PBE run on tetragonal ordered Ta₀.₅Nb₀.₅Co₃ [P4/mmm, tetragonal], under 8 GPa finished: volume per atom = 11.7 Å³ per atom
PET-OMat-S (machine-learned potential) run on HfMn5O6 [P-6] (remark: not the ground state) finished: elastic stiffness constant C44 = 24.97 GPa, νH = 0.376, polycrystalline longitudinal elastic wave velocity vl = 5.225 km/s, transverse acoustic velocity vT in polycrystalline form = 2.333 km/s, Debye characteristic temperature from elastic data = 337.6 K